DFT results

TaCu6Al5 (Cmmm), +0.8% biaxial strain in the (001) plane by mBEEF => density of states N(E) averaged over approximately E$_{F}$ ± 0.4 eV 0.387 states/eV per atom
Y$_{3}$Co$_{7}$Ni$_{2}$ (R-3m, rhombohedral) by rev-vdW-DF2 => density of states N(E) averaged over approximately E$_{F}$ ± 0.4 eV 1.270 states/eV per atom, spin polarization near E$_{F}$ -43.47 %, maximum local spin moment 1.109 Bohr magnetons
Nb5Ge3 (I4/mcm), +1% biaxial strain in the (100) plane by DFT-PBEsol => density of states N(E) averaged over approximately E$_{F}$ ± 0.4 eV 0.456 states/eV per atom, energy difference ΔE with respect to the unstrained lattice 3.986 meV/atom, mean in-plane normal stress in the tension-positive convention 3.822 GPa
Sr2La2CuAgO8 (Amm2) by vdW-DF3-opt2 => density of states N(E) averaged over approximately E$_{F}$ ± 0.4 eV 0.236 states/eV per atom
NbIrGe (P-42m, tetragonal) by BLYP => density of states N(E) averaged over approximately E$_{F}$ ± 0.4 eV 0.327 states/eV per atom
Zn4InPbSi2As8 (Amm2), -1% uniaxial strain along [010] by GAM => density of states N(E) averaged over approximately E$_{F}$ ± 0.4 eV 0.354 states/eV per atom, energy difference ΔE with respect to the unstrained lattice 0.396 meV/atom, uniaxial tensile stress (negative in compression) -0.528 GPa
CaTaNbIr$_{3}$ (I4/mmm, tetragonal) by DFT-PBEsol => density of states N(E) averaged over approximately E$_{F}$ ± 0.4 eV 0.793 states/eV per atom
BaNiSi (P2$_{1}$3, cubic), in the unit cell of BaPdSi by OFR2 => density of states N(E) averaged over approximately E$_{F}$ ± 0.4 eV 0.434 states/eV per atom